First-principles data

Within PBEsol+DMFT, the Pb$_{Ti}$ defect in 1T-TiS$_{2}$ (sublattice concentration 1/9) is found to have a maximum dynamically screened moment of a d shell in the paramagnetic state of 0.000 Bohr magnetons and a largest unscreened (instantaneous) d-shell local moment of 1.406 Bohr magnetons.
A (10$\bar{1}$0) slab of SrPtIn [#189] (19.7 Å thin film) was studied in r2SCAN meta-GGA, where its mean nearest-neighbour (NN) spacing equals 2.934 Å, its height difference between the highest and lowest nuclei in the film equals 18.57 Å and its closest atom–atom distance equals 2.734 Å.
Within r2SCAN meta-GGA, Cl substituting for Se in Ag2HgGeS2Se2 [Fmm2] (1 in 8) is found to have an a-axis lattice constant of 8.002 Å, a length of lattice vector b of 8.624 Å, a c-axis length of 11.71 Å, an average nearest-neighbor distance at the 4-coordinate dopant site of 3.070 Å and a volumetric strain based on volume per atom of 1.645 %.
The Sn$_{Ni}$ defect in ilmenite-type NiTiO$_{3}$ (25% Sn doping) was studied in EV93 (remark: not the ground state; doubtful), where its calculated max. energy gap near E$_{F}$ equals 0.591 eV.
Within vdW-DF2, a nanosheet of VTe$_{2}$ [#160] (1 layer thick) is found to have an electron affinity of 5.11 eV.
The Sb$_{Cd}$ defect in K$_{2}$CdSn [#63] (sublattice concentration 1/8) was studied in r2SCAN meta-GGA, where its a-axis lattice constant equals 10.83 Å, its length of lattice vector b equals 8.565 Å, its c-axis length equals 6.496 Å, its average nearest-neighbor distance at the 2-coordinate dopant site equals 3.048 Å and its volumetric strain based on volume per atom equals -0.612 %.
A (010) slab of Hf$_{3}$Se [#63] (10.2 Å thin film) was studied in GGA-PBEsol, where its specific surface energy equals 2.12 J/m^2.
Within r2SCAN meta-GGA, the Cd$_{Zn}^{0}$ defect (site 1 of 5) in Cd$_{2}$Zn$_{5}$S$_{6}$Se [#160] (pure-element reservoirs, 42-atom supercell) is found to have an energy of formation of 0.34 eV.
Within GGA-PBEsol, the (110) surface of MoMnAs [F-43m] (9.9 Å film) is found to have a maximum spin magnetic moment on a single atom of 1.339 Bohr magnetons.
Ba$_{2}$CaYTe$_{4}$ [#10] was studied in HSE06 hybrid DFT, where its D(E) averaged from about 0.4 eV below to about 0.4 eV above E$_{F}$ equals 0.284 states/eV per atom.
A vanadium substitutional on Ta (site 2 of 2) in Ta$_{2}$W$_{3}$S$_{8}$Se$_{2}$ [#1] (sublattice concentration 1/4) was studied in rev-vdW-DF2, where its D(E) averaged from about 0.4 eV below to about 0.4 eV above E$_{F}$ equals 0.277 states/eV per atom.
CmO$_{2}$ [#225] was studied in r2SCAN meta-GGA (remark: doubtful), where its D(E) averaged from about 0.4 eV below to about 0.4 eV above E$_{F}$ equals 0.580 states/eV per atom and its spin polarisation of the electronic states near the Fermi level equals 100 %.
Within GGA-PBEsol, a neutral Al-on-Ru antisite in LaRuPd2Al4 [R-3m] (32-atom cell, from the pure elements) is found to have an energy of formation of 1.71 eV.
Within vdW-DF3-opt2, Mg$_{4}$As$_{3}$ [#220] is found to have a D(E) averaged from about 0.4 eV below to about 0.4 eV above E$_{F}$ of 0.508 states/eV per atom.
Within r2SCAN+D3(BJ), the Br$_{S}$ defect (site 1 of 5) in Sn$_{3}$Pt$_{2}$S$_{10}$ [#12] (sublattice concentration 1/30) is found to have a substitution energy of 0.53 eV.
CrIr2Rh [I4/mmm] was studied in OFR2 (remark: doubtful: it includes the strain energy of another functional's geometry), where its formation energy per atom equals -0.14 eV per atom.